Calculated properties

* α-cristobalite SiO2(101) with 4.9 single silanols per nm², Y atom (in C12H14O3Y; bonded to 9 C, and to 2 O of the surface) of the adsorbed product of the step O-Y(MeCp)2* + O3 → O-Y(MeCp)(MeCpO3)* (earlier: Y(MeCp)3 binds at O-H and loses MeCp as MeCpH), coverage 0.61 per nm²: HSE06 ΔSCF on r2SCAN+rVV10 geometries (remark: its lab check passed, but had no case like this; its calibration, in a metal, may not carry over; the product may have lower forms; less sure for a transition metal in a compound) Y 3d5/2 binding energy (referenced to the vacuum level of the adsorbate-free surface, calibrated to one measured line) 162.38 eV